SevenNet-0 (machine-learned potential) predicts that tin disulfide (P2_1, No. 4) has a mean atomic volume of 31.0 Å³ per atom.
HSE06 hybrid DFT gives BaAu2Si2 (I4/mmm, No. 139) a mean atomic volume of 21.1 Å³ per atom.
DFT (PBEsol) predicts that MgZrN2 (R-3m) has a mean atomic volume of 11.3 Å³ per atom.
BLYP gives RbO (Immm) a mean atomic volume of 24.4 Å³ per atom.